[PET-OMat-S (machine-learned potential)] ZrTi2Nb2N5 [R3m]: shear modulus (Hill average) = 123.9 GPa, Young's modulus (Hill average) = 321.9 GPa, elastic constant C11 = 417.0 GPa, elastic constant C12 = 163.9 GPa, elastic constant C13 = 214.2 GPa, elastic constant C33 = 386.4 GPa